With r²SCAN+rVV10, we obtain for Pm-3m VTc(110) on Pm-3m LaAlO3(110) (remark: this method failed a lab check: work of separation) a work of separation of 2.17 J/m².
With r²SCAN+rVV10, we obtain for an I-42d ZnSnAs2(100)/I-42d MgGeAs2(001) heterostructure (remark: not checked against measurements) a valence offset (film less substrate) of 0.31 eV and a conduction offset (film less substrate) of -0.63 eV.